DFT results

compound  system  method  remark  result
reaction Rh(acac)3* → Rh(acac)2* + acac* on Al/Rh-terminated RhAl(110)  acac: acetylacetonate  optB88-vdW//rev-vdW-DF2  the same calculation in rev-vdW-DF2 missed its lab check; the barrier may be far too high, as the path may not begin at the reactant's lowest pose; DFT didn't follow the whole path  energy barrier for the surface reaction from the adsorbed initial state 0.96 eV
reaction MoO2(acac)2* → MoO2(acac)* + acac* on Mo(110) precovered with 4.6 O per nm²  1.75 nm² cell, acac: acetylacetonate  optB88-vdW//rev-vdW-DF2  the same calculation in rev-vdW-DF2 missed its lab check on clean surfaces' barriers; DFT didn't follow the whole path; further bonds break past the saddle  energy barrier for the surface reaction from the adsorbed initial state 0.98 eV; transition-state energy relative to the gas-phase reactant -4.50 eV; change in apparent activation energy relative to the clean surface, both measured from the gas phase 1.42 eV